{"formula": "adsorbed Au monomer at a type-B step (triangular microfacet) on Pd(111)", "xc": "transition-state theory on RPBE with PBEsol's prefactor", "remark": "the same calculation in r2SCAN+rVV10 missed its lab check on barriers; the slab's magnetism may be an artefact; only a scale, as the barrier is under 3 kT", "single-path rate of terrace migration by hopping at 250 °C [s⁻¹]": 1.3e+11, "single-path rate of terrace migration by hopping at 400 °C [s⁻¹]": 2.1e+11}